SnAg₂BeS₄(100) slab (space group #82), 5.6 Å film | r2SCAN+D3(BJ) | ionization potential 5.8 eV
FePdNi4 (space group C2/m), (110) surface, 12.8 Å film | HSE | net magnetic moment μ 1.2 Bohr magnetons per atom
Y<sub>3</sub>AuZn<sub>2</sub> (space group P-3m1), (10-10) face, t<sub>film</sub> = 13.0 Å | HSE (remark: doubtful: it includes the strain energy of another functional's geometry) | E<sub>surf</sub> 1.2 J m⁻²
Zr<sub>2</sub>Ti<sub>2</sub>CrN<sub>5</sub> (space group I4mm), (110) face, t<sub>film</sub> = 4.4 Å | GGA-PBEsol (remark: not the ground state) | DOS within ~0.2 eV of E<sub>F</sub> 0.491 states/eV per atom | spin polarisation near the Fermi level 2.11 % | highest spin moment of any atom 1.666 μ_B
Co<sub>2</sub>FeAl (space group Fm-3m), Pt<sub>Co</sub> defect, site fraction 1/16 | GGA-PBEsol (remark: doubtful) | DOS within ~0.4 eV of E<sub>F</sub> 0.532 states/eV per atom | spin polarisation near the Fermi level -25.03 %
Au<sub>3</sub>TaS<sub>4</sub> (space group P-43m) | GGA-PBEsol | hole effective mass (harmonic mean over directions) 0.491 m_e | G<sub>VRH</sub> 21.03 GPa | modulus of elasticity (Hill average) 54.04 GPa | elastic stiffness constant C<sub>11</sub> 86.45 GPa | elastic stiffness constant C<sub>12</sub> 19.52 GPa | elastic stiffness constant C<sub>44</sub> 15.27 GPa
CaZnIn (space group Pnma) | HSEsol | DOS within ~0.4 eV of E<sub>F</sub> 0.339 states/eV per atom
CaPdAs<sub>2</sub> (space group Cmcm), (001) face, t<sub>film</sub> = 4.6 Å | GGA-PBEsol | DOS within ~0.2 eV of E<sub>F</sub> 0.548 states/eV per atom
Mo2N (space group Pmmn), neutral Mo vacancy (14-fold site), 24-atom cell, N-rich | SevenNet-0 (machine-learned potential) | defect formation enthalpy ΔH<sub>f</sub> 1.6 eV
CaIrO<sub>4</sub> (space group C2/c) | r²SCAN | net magnetic moment μ 0.2 Bohr magnetons per atom
8H-silicon carbide, In<sub>Si</sub> defect (site 3 of 4), 3.12% In substitution | r²SCAN | lattice parameter a 3.091 Å | c-axis length 20.29 Å | average bond length at the dopant site (4 nearest neighbors) 2.118 Å | ΔV<sub>atom</sub>/V<sub>atom</sub> 1.569 %
Mg<sub>3</sub>Cd<sub>3</sub>S<sub>4</sub>Te<sub>2</sub> (space group Cm), In<sub>Mg</sub> defect (site 1 of 3), site fraction 1/9 | MS-B86bl (remark: doubtful: it includes the strain energy of another functional's geometry) | substitutional energy 2.5 eV
Zr<sub>2</sub>CuAs<sub>4</sub> (space group P-4m2), neutral Vac<sub>As</sub> defect (site 2 of 3), 28-atom host supercell | r²SCAN | average nearest-neighbor outward relaxation at the defect site -0.047 Å | maximum host-atom displacement Δr<sub>max</sub> 0.131 Å
barium cobaltite (space group Cmcm), (100) face, t<sub>film</sub> = 8.5 Å | HSE (remark: doubtful: it includes the strain energy of another functional's geometry) | E<sub>surf</sub> 0.6 J m⁻²
Pd<sub>3</sub>Ag (space group Cmmm), neutral N<sub>i</sub> defect, 32-atom simulation cell, Ag-rich chemical potentials | GGA-PBEsol | defect formation enthalpy ΔH<sub>f</sub> 1.2 eV
MgIn<sub>2</sub>Po<sub>4</sub> (space group I-42m), (101) face, t<sub>film</sub> = 5.7 Å | HSE | mean nearest-neighbour distance 2.874 Å | separation of the film's two opposite outermost atomic planes 4.212 Å | closest atom–atom distance 2.848 Å
Ga3NP2 (space group Imm2), (010) surface, 16.4 Å film | LDA | EA 5.1 eV
Hf<sub>5</sub>Si<sub>4</sub> (space group P4<sub>1</sub>2<sub>1</sub>2), Ti<sub>Hf</sub> defect (6-fold site), site fraction 1/20 | r²SCAN | substitutional energy -0.1 eV
Ni2Sn2Sb (space group P-1) | r²SCAN | DOS within ~0.4 eV of E<sub>F</sub> 0.433 states/eV per atom
Mg<sub>2</sub>Sc<sub>2</sub>Ag<sub>3</sub> (space group R-3m), (0001) face, t<sub>film</sub> = 14.2 Å | r2SCAN+SOC | E<sub>surf</sub> 0.8 J m⁻²
La<sub>2</sub>MnAu<sub>3</sub>Ge<sub>4</sub> (space group P-4m2) | HSE | DOS within ~0.4 eV of E<sub>F</sub> 0.248 states/eV per atom | spin polarisation near the Fermi level 8.76 % | highest spin moment of any atom 4.314 μ_B
LaLuCu<sub>2</sub>O<sub>2</sub>Se<sub>2</sub> (space group P4mm), neutral Vac<sub>O</sub> defect, 32-atom host supercell, chemical potentials taken from the elemental phases | TM (remark: doubtful: it includes the strain energy of another functional's geometry) | defect formation enthalpy ΔH<sub>f</sub> 6.3 eV
Zr2PtGe, (010) film, about 8 Å thick (on the ordered crystal's own axes) | HSE | calculated VBM–CBM gap 0.0 eV
ordered Sn<sub>0.4</sub>Ge<sub>0.6</sub>Se<sub>0.8</sub>Te<sub>0.2</sub> (space group Cm), (010) face, t<sub>film</sub> = 8.2 Å | HISS+SOC | calculated E<sub>g</sub> (direct) 1.394 eV
Cu<sub>2</sub>C<sub>3</sub>S<sub>3</sub> (space group P-1), Pd<sub>Cu</sub> defect (site 3 of 3), site fraction 1/8 | HSE (remark: doubtful: it relaxed to a cell whose proportions differ from the given one's by over 8%) | DOS within ~0.4 eV of E<sub>F</sub> 0.157 states/eV per atom
Mn<sub>2</sub>SCl<sub>2</sub> (space group C2/m), neutral Vac<sub>S</sub> defect, 30-atom host supercell | r²SCAN | total magnetic moment per cell 0.000 μ_B | highest spin moment of any atom 4.466 μ_B
Mn<sub>2</sub>CoGe (space group F-43m) | PBEsol+DMFT | maximum long-time d-shell magnetic moment in the paramagnetic phase 3.316 μ_B | largest instantaneous d-shell magnetic moment 3.521 μ_B
Ni2Si (space group P4/nmm), (100) surface, 11.9 Å film | GGA-PBEsol | E<sub>surf</sub> 2.1 J m⁻²
LaZrCo<sub>10</sub> (space group Pmmm) | GGA-PBEsol | lattice parameter a 3.929 Å | cell parameter along the b axis 4.807 Å | c-axis length 8.380 Å
NiBiTe (space group Pmn2<sub>1</sub>), Al<sub>Ni</sub> defect, site fraction 1/8 | GGA-PBEsol | substitutional energy 0.4 eV
LaCoSb<sub>2</sub> (space group P4/nmm), (100) face, t<sub>film</sub> = 10.9 Å | r²SCAN | DOS within ~0.2 eV of E<sub>F</sub> 0.566 states/eV per atom | spin polarisation near the Fermi level -31.02 % | highest spin moment of any atom 1.514 μ_B
La2CrGa6 (space group Fm-3m), (110) surface, 6.3 Å film | HSE (remark: not the ground state) | vacuum work function 3.9 eV